Calculated properties

compound; system; functional; remark; activation energy of the reaction from the adsorbed state, from the local Arrhenius slope at 250 °C [eV]; decadic logarithm of the rate coefficient in s⁻¹ for reaction out of the adsorbed state at 250 °C; log10(k_rev/s⁻¹) at 250 °C; log10 of the reaction probability per surface collision at 250 °C
surface-methylated a-SiO₂ mimicking SiOCH (per nm²: 2.8 Si-CH₃, 1.4 OH) with O-WF₅* grafted by reaction of WF₆ at O-H* (byproduct HF); reaction WF5* + H2 → WHF4* + HF, 1.45 nm² cell, gas at 10 Pa; transition-state theory on HSE06-D3(BJ)//r2SCAN+rVV10; "not checked against measurements; one patch of a glass that a learned potential made; the slab may have a lower form"; 1.78; -7.8; 8.8; -19.9
amorphous Si3N4 with 4.3 NH2 and 4.3 NH per nm²; reaction N-H* + SiMe2(nBu)(NMe2) → N-SiMe2(nBu)* + HNMe2 (SiMe2(nBu)(NMe2) = butyl(dimethylamino)dimethylsilane), 2.33 nm² cell, gas at 10 Pa; transition-state theory on HSE06-D3(BJ)//r2SCAN+rVV10; "r2SCAN+rVV10 missed its lab check on sticking probabilities; its edge-sharing tetrahedra may be unusually reactive; one patch of a glass that a learned potential made; the slab has a lower form"; 1.35; -1.7; -4.5; -13.1